DFT results

With r²SCAN, we obtain for Li_i^0 in chalcopyrite lithium indium ditelluride (32-atom cell, μi = μi(pure element)) a ΔEf of -0.2 eV. Calculations on a neutral Hf-on-Ge antisite in Hf2Ge (I4/mcm) (under -2% of biaxial strain in the (001) plane, 24-atom cell, Ge-rich) with LDA (remark: doubtful: it includes the strain energy of another functional's geometry) yield a ΔEf of 4.5 eV. With PBE, we obtain for O_i^0 in ordered AlP0.4As0.6 (R3m) (40-atom cell, μi = μi(pure element)) a ΔEf of -2.0 eV. With r²SCAN+SOC, we obtain for a neutral Nb-on-Ti antisite in TiNbSi4 (Amm2) (30-atom cell, from the pure elements) (remark: doubtful: it includes the strain energy of another functional's geometry) a ΔEf of 0.6 eV. Calculations on v_Ni^0 (6-fold site) in Ni5Ti (F-43m) (supercell of 24 atoms, under nickel-rich conditions) with WC (remark: doubtful: it includes the strain energy of another functional's geometry) yield a ΔEf of 1.2 eV. Calculations on a neutral Sb interstitial in GaSb (P3m1) (36-atom cell, Ga-rich) with SCAN (remark: doubtful: it includes the strain energy of another functional's geometry) yield a ΔEf of 2.7 eV. Calculations on H_i^0 in fcc copper (27-atom cell, μi = μi(pure element)) with PBEsol yield a ΔEf of 0.3 eV. Calculations on Ta_Si^0 (site 3 of 8) in ordered Hf0.5Ti0.5TaSi4 (Pm) (24-atom cell, μi = μi(pure element)) with PBE yield a ΔEf of 1.4 eV. Calculations on v_Ga^0 in Ga2AgHf (P4/mmm) (32-atom cell, μi = μi(pure element)) with PET-MAD-S 1.6 (machine-learned potential) yield a ΔEf of 1.6 eV. Calculations on a neutral W-on-Mo antisite (next to 6 S) in MoWS3Se (P3m1) (36-atom cell, from the pure elements) with r²SCAN+D3(BJ) yield a ΔEf of 0.2 eV. Calculations on v_S^0 (site 2 of 2) in ordered Zn0.5Hg0.5S0.75Se0.25 (Pmm2) (32-atom cell, μi = μi(pure element)) with r²SCAN (remark: doubtful: it includes the strain energy of another functional's geometry) yield a ΔEf of 1.7 eV. With PET-OMAD-S (machine-learned potential), we obtain for v_Al^0 (next to 6 Al and 6 Ni) in Al5Ni3 (C2/m) (supercell of 32 atoms, under aluminum-rich conditions) a ΔEf of 0.9 eV. Calculations on v_Si^0 (next to 4 Si) in ordered Sn0.125Si0.375Ge0.5 (P3m1) (32-atom cell, μi = μi(pure element)) with MACE-MPA-0 (machine-learned potential) yield a ΔEf of 2.1 eV. Calculations on v_O^0 in seifertite (silicon(IV) oxide) (Pbcn) (supercell of 24 atoms, under silicon-rich conditions) with PET-OMat-S (machine-learned potential) yield a ΔEf of 2.4 eV. With r²SCAN, we obtain for B_P^0 in AlBNP (P3m1) (36-atom cell, μi = μi(pure element)) (remark: doubtful: it includes the strain energy of another functional's geometry) a ΔEf of 2.3 eV. With SCAN, we obtain for v_Si^0 (site 5 of 9) in ordered Ge0.1Si0.9 (P1) (supercell of 30 atoms, under germanium-rich conditions) (remark: doubtful: it includes the strain energy of another functional's geometry) a ΔEf of 4.0 eV. Calculations on Zn_Hg^0 (site 4 of 4) in ordered Hg0.5Zn0.5S0.5Se0.5 (P3m1) (48-atom cell, μi = μi(pure element)) with PBE yield a ΔEf of -1.3 eV. Calculations on v_Ge^0 (site 2 of 2) in ordered Ge0.375Si0.625 (Amm2) (supercell of 32 atoms, under silicon-rich conditions) with LDA yield a ΔEf of 2.7 eV. Calculations on a neutral Ge vacancy (next to 1 Ge and 3 Si) in Ge3Si (P-6m2) (32-atom cell, Si-rich) with PBEsol yield a ΔEf of 3.0 eV. Calculations on Th_Rh^0 (next to 3 Ga and 6 Th) in GaRhTh (P31m) (27-atom cell, μi = μi(pure element)) with r²SCAN yield a ΔEf of 4.6 eV. With PBE, we obtain for v_Si^0 (site 1 of 2) in ordered Ge1.5Si1.5N4 (C2) (28-atom cell, μi = μi(pure element)) a ΔEf of 10.1 eV. Calculations on Sn_Ge^0 in ordered Si0.5Ge0.125Sn0.375 (Cm) (32-atom cell, μi = μi(pure element)) with SevenNet-0 (machine-learned potential) yield a ΔEf of 0.3 eV. With MACE-MPA-0 (machine-learned potential), we obtain for O_i^0 in TaTiBa2O6 (P4/mmm) (30-atom cell, μi = μi(pure element)) a ΔEf of -1.1 eV. With LDA, we obtain for v_Cl^0 in ordered Zr0.5Ti0.5Br1.5Cl1.5 (P31m) (24-atom cell, μi = μi(pure element)) (remark: doubtful: it includes the strain energy of another functional's geometry) a ΔEf of 4.2 eV. Calculations on v_B^0 in BPS4 (boron thiophosphate) (I222) (36-atom supercell at +2.4% equibiaxial strain parallel to (001), pure elements as reservoirs) with LDA (remark: doubtful: it includes the strain energy of another functional's geometry) yield a ΔEf of 3.9 eV. Calculations on v_Hf^0 (next to 6 Hf, 2 Y and 4 Zr) in ZrHf2Y (Pmm2) (32-atom cell, μi = μi(pure element)) with PBEsol yield a ΔEf of 2.7 eV. With PET-OMAD-S+D3(BJ) (machine-learned potential), we obtain for v_Al^0 in ordered AgAl0.5Ga0.5Te2 (I-4) (32-atom cell, μi = μi(pure element)) a ΔEf of 2.1 eV. With r²SCAN, we obtain for v_Ge^0 (site 3 of 4) in ordered Sn0.375Si0.125Ge0.5 (P3m1) (32-atom cell, μi = μi(pure element)) (remark: doubtful: it includes the strain energy of another functional's geometry) a ΔEf of 2.1 eV. Calculations on a neutral H interstitial in TiRu2NbO8 (Cmmm) (24-atom cell, from the pure elements) with r²SCAN yield a ΔEf of -0.3 eV. With LDA, we obtain for Mo_Ta^0 (site 2 of 2) in MoTiTa2S8 (Pmm2) (24-atom cell, μi = μi(pure element)) (remark: doubtful: it includes the strain energy of another functional's geometry) a ΔEf of 0.6 eV. With LDA, we obtain for v_Ge^0 (site 3 of 3) in Si2CGe (Cm) (36-atom cell, μi = μi(pure element)) (remark: doubtful) a ΔEf of 1.0 eV. With PBE+D3(BJ), we obtain for Te_i^0 in Bi3SbTe6 (Cm) (30-atom cell, μi = μi(pure element)) a ΔEf of 1.9 eV.